r2SCANh gives MgAuCsTe$_{2}$ in Cmme a calculated energy band gap of 2.99 eV.